1. potassium metasilicate (No. 14): rVV10 cell length a 6.278 Å, cell parameter along the b axis 12.772 Å, c-axis length 15.798 Å, β 107.46 °